First-principles data

Within transition-state theory on rev-vdW-DF2//r2SCAN+rVV10, the reaction [C4H9S]* + Hf(NMe2)4 → NMe2* + [C4H9S]Hf(NMe2)3 (Hf(NMe2)4 = tetrakis(dimethylamido)hafnium) at a full inhibitor layer of butanethiol (bound by BuSH → C4H9S* + ½ H2; 5.6 per nm²) on clean (100) surface of TiN (at a gas pressure of 10 Pa, in a 1.78 nm² simulation cell) (remark: not checked against measurements; from a constrained structure, not a true saddle; its electronic state is in doubt; the reference layer relaxed to a lower form; with estimated vibrations) is found to have a decadic logarithm of the rate coefficient in s⁻¹ for reaction out of the adsorbed state at 250 °C of -60.7.

wurtzite-phase BeO (stress-free, single domain) was studied in HSE06 (remark: not checked against measurements), where its piezoelectric coefficient d33 equals 0.6 pm/V, its piezoelectric coefficient d31 equals -0.4 pm/V, its piezoelectric coefficient d15 equals -0.3 pm/V and its d33,f of a substrate-clamped film along the c axis equals 0.51 pm/V.

Within LC-ωPBE-D3(BJ)/SMD//B3LYP-D4, the aqueous cleavage of the Si-O bond of Si(OH)2F-OSi(OH)3 (a cluster model of SiO2) by H2O2 (keeping its O-O bond) (3 further explicit waters, etchant at 1 mol/L, associative path) (remark: this method missed its lab check) is found to have a Gibbs free energy of the product complex relative to the separated reactants at 25 °C of 50.7 kJ/mol.

Within HSE06, the Os_Si defect in β-silicon nitride (net magnetization 1 μB (q = -1), 0 μB (q = -2), metastable geometry for q = -1) (remark: one charge is never the lowest (negative U); the spin is unsure) is found to have a (-/2-) charge transition level above the VBM of 2.00 eV and a (-/2-) charge transition level below the CBM of 3.77 eV.

MoCl2 adsorbed on I-precovered Mo(110) with 6.2 I atoms per nm² (periodic surface cell of 1.12 square nanometres) was studied in rev-vdW-DF2 (remark: this method missed its lab check on clean surfaces), where its formation energy referenced to solid Mo and gas-phase HCl and H2 equals -1.28 eV and its adsorption energy difference from the bare surface (positive if weaker) equals 1.64 eV.

An In atom (with a share of the trapped electrons; neighbours O at 2.14, 2.28 and 2.31 Å; nearest metal In at 3.00 Å; 2.92 Å from the defect) at an O vacancy holding one H (charge -1; as H on metal; the missing O was bonded to 4 In; nearest metals In at 1.9 Å, In at 2.4 Å, In at 2.7 Å, In at 2.9 Å and In at 3.5 Å) in a-InGaZnO (In:Ga:Zn = 2:1:1) was studied in r2SCAN (remark: a learned potential made the glass; it may ionize in a larger cell; metals trap two of the electrons, and in HSE06 such forms are almost never as stable as charge +1), where its excess s-electron population in the atomic sphere over that of the same atom in the absence of the defect equals 0.32.

The Ni_Al defect in aluminum was studied in PBEsol (remark: this method missed its lab check), where its one third of the trace of the isotropic elastic dipole tensor, Tr(P)/3 (positive if the defect expands the lattice) equals -5.6 eV.

the gas-phase ligand-exchange reaction WOCl4 + SiH2Cl2 → WH(O)Cl3 + SiHCl3 was studied in PW6B95-D3(BJ)//ωB97X-D3(BJ) (remark: not checked against measurements), where its enthalpy change of the reaction at 298 K equals -13.3 kJ/mol.

Within RPBE//r2SCAN+rVV10, the reaction MoCp2H2 → MoH2(C5H5)* + C5H5* (MoCp2H2 = bis(cyclopentadienyl)dihydridomolybdenum) on Cu (111), bare (0.88 nm² periodic slab model) (remark: not checked against measurements) is found to have a ΔEr for forming the adsorbed products from the non-interacting reactants, with the surface annealed of 1.35 eV.

Within r2SCAN+rVV10, the reaction C6H6N* + H* → aniline at a full inhibitor layer of aniline (bound by aniline + OH* → C6H6N* + H2O; 4.2 per nm²) on amorphous HfO2 with 6.7 OH per nm² (1.19 nm² cell) (remark: an unconfirmed saddle; one patch of a glass that a learned potential made) is found to have a dTS(H–N) of the bond formed in the reaction of 1.56 Å, a dTS(O–H) of the bond cleaved in the reaction of 1.06 Å, a dTS(N–Hf) of the bond cleaved in the reaction of 2.28 Å and a lower bound for the imaginary normal-mode frequency of the first-order saddle point of 82 cm⁻¹.

aqueous [Ta(C4H5NO4)(OH)3] (distorted octahedral, singlet, ligand bound by 1 amine N and 2 carboxyl O; ligand, in any protonation state: iminodiacetate) was studied in ωB97M-V/SMD//B3LYP-D4 with no outer waters, where its smallest Ta–O_carboxyl WBI equals 0.52, its maximum bond order (Wiberg) between Ta and a coordinated carboxyl O equals 0.55, its Ta–N(amine) Wiberg bond index equals 0.35, its lowest Ta–OH Wiberg bond index equals 0.95 and its max Wiberg BO for Ta–hydroxo bonds equals 1.02.

Within LAK, the lanthanum telluride La2Te5 (Cmcm, #63) (at the r2SCAN equilibrium geometry, lattice constants ordered a < c < b) (remark: without dispersion, so weakly bound layers or chains may lie too far apart) is found to have a G/A (ballistic) across (111) of 0.341 ×10¹⁵ S/m².

the dissociation of SiF2(NH2) into SiF(NH2) and F in the gas phase was studied in B2GP-PLYP-D3(BJ)//ωB97X-D3(BJ) (remark: not checked against measurements), where its bond dissociation energy D_0 equals 4.54 eV.

The reaction Hf-O + HCl → Hf-Cl + H-O of one molecule with one Hf-O bond in amorphous HfSiO4 (at one 1.99 Å bond picked for a low transition state, with the attacked Hf bonded to 5 O, and the leaving O to 1 Si and 1 Hf at an angle of 109° to the bond) was studied in rev-vdW-DF2 on r2SCAN+rVV10 geometries (remark: barely checked against measurements; a learned potential made the glass; probably about 0.2 eV too low, to judge by coupled cluster on molecules; the search is unsure in glasses with a metal; the attacked bond doesn't fully break), where its energy of the activated complex relative to the free gas and the bare glass equals -0.16 eV and its activation energy relative to the molecule's lowest-energy state next to the bond equals 0.27 eV.

The 12 O atoms (those within 4 Å of the defect) at an O vacancy (charge +2; the missing O was bonded to 3 In and 1 Zn; nearest metals In at 2.3 Å, Zn at 2.5 Å, In at 2.7 Å, In at 3.2 Å and In at 3.3 Å) in amorphous In-Zn-O with In:Zn = 1:2 was studied in r2SCAN (remark: not checked against measurements; a learned potential made the glass; without the cell's charged background, about 0.2 eV higher per unit of positive charge), where its average initial-state O 1s core-level binding energy shift relative to the same atoms in the defect-free structure equals 0.23 eV.

wurtzite Al0.75Sc0.25N with Si on 6.25% of the cation sites and compensating vacancies on 2.08% of the cation sites ((0001) film at +3% biaxial strain, one quasi-random Al32Sc12Si3N48 cell) was studied in r2SCAN+rVV10, where its average Born effective charge of Al perpendicular to the c axis equals 2.64 e, its mean Z*∥(Al), parallel to c equals 2.81 e, its average Born effective charge of Sc perpendicular to the c axis equals 2.97 e, its mean Z*∥(Sc), parallel to c equals 3.39 e, its average Born effective charge of Si perpendicular to the c axis equals 3.22 e and its mean Z*∥(Si), parallel to c equals 3.41 e.